Formula	System	Method	Remark	Result
ring opening of adsorbed cyclo[C(CH2CH3)(O)CCCCH] to CH3CH2C(C)(O)CHCC* on Ru(10-15)	-	RPBE//rev-vdW-DF2	not checked against measurements	reaction energy (each species adsorbed separately) -1.02 eV
dissociation of Mo(NH2)F3* into MoF3* and NH2* on Mo/N-terminated β-Mo2N(001)	-	RPBE//rev-vdW-DF2	this method puts whole depositions too far uphill	reaction energy (each species adsorbed separately) 0.63 eV
elementary step CCHCHCHCHC* + * → CHCHCHC* + CHC* on Si-terminated Mo3Si(110)	-	rev-vdW-DF2	not checked against measurements	reaction energy (each species adsorbed separately) 0.25 eV
*BCl2 → *BCl + *Cl over Rh(111)	-	r²SCAN+rVV10//rev-vdW-DF2	not checked against measurements; the slab's lower magnetic state isn't used	reaction energy (each species adsorbed separately) -1.03 eV
the reaction Ta(CH3)3Cl2* + SiI3* → Ta(CH3)3Cl* + SiClI3* on Si-terminated TaSi2(10-12)	-	RPBE//rev-vdW-DF2	this method puts whole depositions too far uphill	reaction energy (each species adsorbed separately) 0.48 eV
decomposition of adsorbed Mo(CH2CHCH2)4 to adsorbed Mo(CH2CHCH2)3 and adsorbed CH2CHCH2 on the Mo(110) surface	-	RPBE//rev-vdW-DF2	this method puts whole depositions too far uphill	reaction energy (each species adsorbed separately) -3.48 eV
reaction TaH2(Cp)* → TaH2* + (Cp)* on N-terminated ε-TaN(10-11)	-	r²SCAN+rVV10//rev-vdW-DF2	this method puts whole depositions too far uphill	reaction energy (each species adsorbed separately) 0.99 eV
*CHCHO → *C2H2 + *O over Ir(211)	-	r²SCAN+rVV10//rev-vdW-DF2	not checked against measurements	reaction energy (each species adsorbed separately) -0.82 eV
amorphous SiO2 film surface with an areal OH density of 4.1/nm²	reaction SiMe2(nBu)(NMe2) → SiC8H21N(H)* (in which the surface's O-H bond parts, with what it took from the surface in brackets; SiMe2(nBu)(NMe2) = butyl(dimethylamino)dimethylsilane), 1.45 nm² cell	ωB97M-V//r²SCAN+rVV10	not checked against measurements; one patch of a glass that a learned potential made; the slab has a lower form	reaction energy (from the separated reactants to the adsorbed products) -1.50 eV
the reaction SiF3* → SiF2* + F* on Si-terminated C54-TiSi2(111)	-	RPBE//rev-vdW-DF2	not checked against measurements	reaction energy (each species adsorbed separately) 0.38 eV
β-Si3N4(0001) with surface group densities of 6.0 nm⁻² (OH) and 6.0 nm⁻² (NH)	reaction Mo(CO)6 → Mo(CO)5* + CO, 1.50 nm² cell	HSE06-D3(BJ)//r²SCAN+rVV10	not checked against measurements; the slab has a lower form	reaction energy (from the separated reactants to the adsorbed products) 0.38 eV; reaction energy (from the separated reactants to the separated products) 0.47 eV; desorption energy of the gaseous product 0.09 eV
amorphous HfO2 with 6.7 OH per nm²	reaction O-H* + HfI4 → O-HfI3* + HI at a full inhibitor layer of bis(dimethylamino)dimethylsilane (bound by SiMe2(NMe2)2 + H* → SiC4H12N* + C2H7N; 1.7 per nm²), 1.19 nm² cell	HSE06-D3(BJ)//r²SCAN+rVV10	not checked against measurements; one patch of a glass that a learned potential made; other bonds change too	reaction energy (from the separated reactants to the adsorbed products) -3.27 eV
the reaction Zn(Me-amd)* → Zn* + Me-amd* on Ni(111)	Me-amd: N,N'-dimethylacetamidinate	optB88-vdW//rev-vdW-DF2	this method puts whole depositions too far uphill	reaction energy (each species adsorbed separately) -0.36 eV
the reaction CH2NH2* → CH2NH* + H* on Si-terminated PtSi(011) (axes b < a < c)	-	r²SCAN+rVV10//rev-vdW-DF2	not checked against measurements	reaction energy (each species adsorbed separately) -0.56 eV
amorphous organosilicate dielectric (SiCOH) averaging 0.33 methyl groups per silicon atom (simulated as Si30C10O55H30)	reaction Si-CH3 + H2 → Si-H + CH4 of one molecule with one Si-CH3 bond, at one 1.84 Å bond picked for a low transition state, with the attacked Si bonded to 3 O and 1 C, and the leaving C to 3 H and 1 Si at angles of 109°, 110° and 115° to the bond	PBE0-D3(BJ) on r²SCAN+rVV10 geometries	the same calculation in r2SCAN+rVV10 missed its lab check on reaction energies; the glass is a bond-switching model	reaction energy (from the free gas and the empty glass, with the by-product removed to the gas, negative if favourable) -0.15 eV
the reaction Ru(CH3NC(CH3)NCH2)* → Ru* + CH3NC(CH3)NCH2* on Al-terminated RuAl(100)	-	RPBE//rev-vdW-DF2	this method puts whole depositions too far uphill	reaction energy (each species adsorbed separately) -0.06 eV
Si(111) with one H on each top Si atom	etch step (*Si)2Si(OH)2 + H2O2(g) → (*Si)Si(OH)3 + *Si(OH) (H2O2 breaking the Si-Si back bond; once the site has reacted with 1 H2O), 1.15 nm² cell	ωB97M-V//r²SCAN+rVV10	not checked against measurements	reaction energy (from the separated reactants to the product) -4.79 eV
4H-SiC(0001), with one H on each top Si atom	etch step (*C)SiH3 + H(g) → *C• + SiH4(g) (H• breaking the last Si-C back bond, from the Si side; once the site has reacted with 2 H2), 0.98 nm² cell	HSE06-D3(BJ)//r²SCAN+rVV10 with a ωB97M-V cluster correction	not checked against measurements; may include the relief of strain in an etched pit; on the hexagonally stacked one of this polytype's two terraces; other bonds change too	reaction energy (from the separated reactants to the separated products) -1.70 eV; reaction energy (from the separated reactants to the adsorbed products, before desorption) -2.02 eV; desorption energy of the gaseous product 0.33 eV
hydroxylated monoclinic ZrO2(-111), with 4.5 bridging OH per nm²	reaction O-H* + BCl3 → O-BCl2* + HCl (first ligand exchange), 1.33 nm² cell	RPBE//r²SCAN+rVV10	not checked against measurements; other bonds change too	reaction energy (from the separated reactants to the separated products) -1.38 eV; reaction energy (from the separated reactants to the adsorbed products, before desorption) -1.56 eV; desorption energy of the gaseous product 0.18 eV
reaction Co(tmeda)Cl2* + H* → Co(tmeda)Cl* + HCl* on Si-terminated CoSi2(111)	tmeda: tetramethylethylenediamine	RPBE//rev-vdW-DF2	this method puts whole depositions too far uphill	reaction energy (each species adsorbed separately) 0.44 eV
the reaction NH2* + O* → NH* + OH* on Ni/Si-terminated NiSi(111)	-	RPBE//rev-vdW-DF2	not checked against measurements	reaction energy (each species adsorbed separately) 0.29 eV
reaction MoO2Br2* + Si* → MoO2Br* + SiBr* on Si-terminated hexagonal MoSi2(10-11)	-	RPBE//rev-vdW-DF2	this method puts whole depositions too far uphill	reaction energy (each species adsorbed separately) -0.42 eV
amorphous InGaZnO4 film surface with an areal OH density of 6.9/nm²	reaction O-H* + HfCl4 → O-HfCl3* + HCl at a full inhibitor layer of (dimethylamino)trimethylsilane (bound by SiMe3(NMe2) + H* → SiC3H9* + C2H7N; 3.4 per nm²), 1.16 nm² cell	ωB97M-V//r²SCAN+rVV10	not checked against measurements; a product has no bond to the surface, and might desorb; a surface atom is drawn up, over an unknown barrier; one patch of a glass that a learned potential made; the slab has a lower form	reaction energy (from the separated reactants to the separated products) 1.10 eV
SiBrI_ads → SiBr_ads + I_ads on silicon-terminated NbSi2(10-12)	-	rev-vdW-DF2	not checked against measurements	reaction energy (each species adsorbed separately) -1.00 eV
clean Cu(111)	reaction Cu(hfac)2 → Cu(hfac)* + hfac* (Cu(hfac)2 = bis(hexafluoroacetylacetonato)copper), 1.48 nm² cell	r²SCAN+rVV10	not checked against measurements	reaction energy (from the separated reactants to the adsorbed products, with the surface annealed) -2.20 eV
surface dissociation step Rh(CH2CHCH2)2* + * → Rh(CH2CHCH2)(CH2CHCH)* + H* on Al/Rh-terminated RhAl(110)	-	optB88-vdW//rev-vdW-DF2	this method puts whole depositions too far uphill	reaction energy (each species adsorbed separately) -0.47 eV
amorphous Al2O3 film surface with an areal OH density of 7.2/nm²	reaction O-H* + MoCl5 → O-MoCl4* + HCl at a full inhibitor layer of acetylacetone (enol) (bound by Hacac + OH* → C5H7O2* + H2O; 3.6 per nm²), 1.11 nm² cell	rev-vdW-DF2//r²SCAN+rVV10	not checked against measurements; a surface atom is drawn up, over an unknown barrier; one patch of a glass that a learned potential made; the slab has a lower form	reaction energy (from the separated reactants to the adsorbed products) -0.24 eV; reaction energy (from the separated reactants to the separated products) -0.05 eV
Al(C2H5)3I* + TaI4* -> Al(C2H5)2I* + Ta(C2H5)I4* on Al-terminated Al3Ta (110)	-	r²SCAN+rVV10//rev-vdW-DF2	this method puts whole depositions too far uphill	reaction energy (each species adsorbed separately) 0.28 eV
CH3CH(CH3)OH_ads → CH3CH(CH3)O_ads + H_ads on aluminum-terminated Al3Ti(110)	-	optB88-vdW//rev-vdW-DF2	not checked against measurements	reaction energy (each species adsorbed separately) -0.94 eV
reaction SiICH2CHCH2(a) → SiCH2CHCH2(a) + I(a) on δ-Ni2Si(100), Ni termination, b < a < c axis convention	-	r²SCAN+rVV10//rev-vdW-DF2	not checked against measurements	reaction energy (each species adsorbed separately) -0.66 eV
reaction W((CH3)3CN)* → W(CH3C(CH2)(CH3)N)* + H* on W(110)	-	RPBE//rev-vdW-DF2	this method puts whole depositions too far uphill; a bond is so stretched that an adsorbate may be little more than its pieces; a ligand is bound by another atom than usual	reaction energy (each species adsorbed separately) -0.17 eV
GaAs(110), with one OH on each top Ga and one H on each top As	etch step *Ga + *AsH2 + HF(g) → *Ga-F + AsH3(g) (HF turning AsH2 into AsH3; once the site has reacted with 1 HF), 1.35 nm² cell	RPBE//r²SCAN+rVV10	not checked against measurements; a surface atom is also pulled from its site; the surface is metastable, as it has a lower form	reaction energy (from the separated reactants to the separated products) -0.54 eV; reaction energy (from the separated reactants to the adsorbed products, before desorption) 0.54 eV